DFT results

## Y$_{4}$In$_{4}$O$_{11}$ [P1]
r2SCAN results
formation energy: -2.7 eV per atom

## AgSbSe [Pmn2$_{1}$]
PBEsol, harmonic results
lowest Γ-point optical phonon frequency (PBEsol, negative if imaginary): 33 1/cm
PBEsol maximum zone-center phonon frequency without the nonanalytic term: 198 1/cm
PBEsol frequency of the softest cell-doubling mode (negative values denote imaginary modes): 11 1/cm
most negative imaginary-mode wavenumber calculated with the PBEsol functional (0 if none): 0 1/cm
PBEsol highest phonon frequency ω$_{max}$: 201 1/cm
PBEsol mean phonon frequency ⟨ω⟩: 109 1/cm

## Zr$_{3}$AlC [Pm$\bar{3}$m]
r2SCAN results
square root of the Fermi-surface average of v_F²: 4.65 10⁵ m/s
a-axis plasma frequency: 3.51 eV
plasma frequency for light polarized along b: 3.51 eV
plasma frequency for light polarized along c: 3.51 eV

## Ba$_{3}$TiO$_{5}$ [I4/mcm]
r2SCAN0, of the electrons alone, at long wavelengths results
Δn: 0.019
optical refractive index: 1.889

## Rb2AgTaS4 [Fddd]
r2SCAN+rVV10 results
net spin moment: 0.0 μB/atom

## CaMn$_{2}$F$_{6}$ [P4$_{2}$/mnm]
r2SCAN+U results
calculated density: 3.47 g/cc
energy relative to the most stable decomposition products: 32 meV per atom

## Pt$_{2}$In$_{3}$ [P$\bar{3}$m1]
r2SCAN+rVV10 results
calculated energy gap: 0.0 eV

## bismuthinite (Bi2S3) [Pnma]
r2SCAN+rVV10 results
net spin moment: 0.0 μB/atom

## Dy3Se2 [R-3m]
r2SCAN+rVV10 results
remark: 4f moments left out
net spin moment: 0.2 μB/atom

## Ba4SI3 [P2/c], wavelength: 1550, thickness: 10
PBEsol results
polarization-dependent reflectance difference (1550 nm): 12 points

## GaTi8N4 [I4/m], (100) surface
r2SCAN results
surface energy γ: 2.1 J/m2

## (01$\bar{1}$8) Fe$_{3}$Co$_{4}$Ga surface [R$\bar{3}$m]
r2SCAN results
surface energy γ: 2.5 J/m2